Calculated properties

We ran MACE-MPA-0 (machine-learned potential) on MgHgGePbP<sub>4</sub> (space group I-4) and found that its elastic Debye temperature θ<sub>D</sub> is 206.2 K. We ran r2SCAN+rVV10 on the Cl<sub>S</sub> defect (next to 2 Al) in AcAlS<sub>3</sub> (space group C2/m) (1 in 18) and found that its substitution energy is 1.3 eV. When a (001) film of Zr3Se4 (about 12 Å thick, with Te for the outermost Se) is calculated with BEEF-vdW, the electronic density of states near the Fermi level (within about 0.2 eV) is 0.443 states/eV per atom. We ran DFT (PBEsol) on a (100)-oriented ordered PbSe<sub>0.5</sub>Te<sub>0.5</sub> surface (space group I4<sub>1</sub>/amd) (15.7 Å film) and found that its ionization potential (IP) is 4.5 eV. When V<sub>3</sub>Cr<sub>5</sub> (space group Im-3m) is calculated with DFT (PBEsol), the electronic density of states near the Fermi level (within about 0.4 eV) is 0.757 states/eV per atom. We ran DFT (PBEsol) on the Ga<sub>Au</sub> defect (12-fold site) in CaAu<sub>6</sub>Ge<sub>2</sub> (space group P4/mmm) (1 in 24) and found that its electronic density of states near the Fermi level (within about 0.4 eV) is 0.309 states/eV per atom. We ran r2SCAN meta-GGA on a (10-11)-oriented CoPd surface (space group R-3m) (9.1 Å film) (remark: doubtful: it includes the strain energy of another functional's geometry) and found that its E<sub>surf</sub> is 1.6 J m-2. We ran PBEsol+DMFT on a (100)-oriented Fe<sub>3</sub>Pt surface (space group I4/mmm) (3.7 Å film) and found that its calculated energy band gap is 0.0 eV. We ran PET-OMat-S (machine-learned potential) on Zr<sub>2</sub>CrZn (space group P4/mmm) and found that its incompressibility is 104 GPa. When an isolated sheet of SiAsS (space group P-1) (1 layer) is calculated with r2SCAN+D3(BJ), the ionization potential (IP) is 5.8 eV. When AgMnZrS<sub>4</sub> (space group Imma) is calculated with BEEF-vdW (remark: not the ground state), the largest local magnetic moment (spin contribution) is 3.766 μB. We ran rigid-ion Morse (force field) on the (10-11) surface of geikielite (MgTiO<sub>3</sub>) (12.5 Å film) and found that its E<sub>surf</sub> is 1.8 J m-2.